DFT results

According to HSE06, orthorhombic HfSnGe2O8 (Cmmm) has a lattice constant a of 6.467 Å, a lattice constant b of 6.582 Å, a lattice constant c of 6.079 Å, a density of 7.322 g/cm³, a mean distance to the nearest neighbour of 1.923 Å and a shortest distance between two atoms of 1.872 Å.
At the r²SCAN+D3(BJ) level, Bi substituting for Ti in 1T-TiTe2 (P-3m1) (1 in 9) shows a lattice constant a of 3.871 Å, a lattice constant c of 6.518 Å, a mean distance from the doped site to its 6 nearest neighbours of 3.004 Å and a change in volume per atom of 4.375 %.
At the r²SCAN level, Fe substituting for Cu (next to 1 Au, 1 Cu and 6 Sn) in AuCuSn2 (R-3) (1 in 6) shows a lattice constant a of 7.364 Å, a lattice constant c of 15.95 Å, a mean distance from the doped site to its 8 nearest neighbours of 2.697 Å and a change in volume per atom of 0.020 %.
According to r²SCAN, a tantalum-on-tin substitution (Ta_Sn) in orthorhombic SrSnO3 (Pnma) (1 in 8) has a lattice constant a of 5.760 Å, a lattice constant b of 8.121 Å, a lattice constant c of 5.744 Å, a mean distance from the doped site to its 6 nearest neighbours of 1.993 Å and a change in volume per atom of 1.350 %.
At the r²SCAN level, monoclinic GaB2P3 (Cm) shows a lattice constant a of 17.83 Å, a lattice constant b of 3.388 Å and a lattice constant c of 5.705 Å.
At the r²SCAN level, tetragonal AgInGeS4 (I-4) shows a lattice constant a of 5.914 Å and a lattice constant c of 9.939 Å.
At the r²SCAN level, a palladium-on-platinum substitution (Pd_Pt) in cubic LaPt4Ag (F-43m) (1 in 16) shows a lattice constant a of 7.635 Å, a mean distance from the doped site to its 6 nearest neighbours of 2.708 Å and a change in volume per atom of -0.082 %.
According to r²SCAN, a bismuth dopant on an aluminum site in perovskite Ti3AlC (1 in 8) has a lattice constant a of 4.180 Å, a mean distance from the doped site to its 12 nearest neighbours of 3.026 Å and a change in volume per atom of 0.913 %.
According to r²SCAN, an yttrium-on-scandium substitution (Y_Sc) in wolframite-type ScNbO4 (P2/c) (1 in 4) has a lattice constant a of 4.895 Å, a lattice constant b of 5.681 Å, a lattice constant c of 5.137 Å, a mean distance from the doped site to its 6 nearest neighbours of 2.249 Å and a change in volume per atom of 2.221 %.
According to r²SCAN, Si substituting for P in Al8PAs6Sb (Pmm2) (1 in 4) has a lattice constant a of 8.107 Å, a lattice constant b of 8.039 Å, a lattice constant c of 5.747 Å, a mean distance from the doped site to its 4 nearest neighbours of 2.454 Å and a change in volume per atom of 0.389 %.
According to r²SCAN, orthorhombic YB (Cmcm) has a lattice constant a of 3.567 Å, a lattice constant b of 12.97 Å, a lattice constant c of 3.192 Å, a density of 4.483 g/cm³, a mean distance to the nearest neighbour of 2.158 Å and a shortest distance between two atoms of 1.702 Å.
According to r²SCAN, a cobalt-on-iron substitution (Co_Fe) in tetrataenite (NiFe) (1 in 16) has a lattice constant a of 2.508 Å, a lattice constant c of 3.540 Å, a mean distance from the doped site to its 12 nearest neighbours of 2.488 Å and a change in volume per atom of -0.251 %.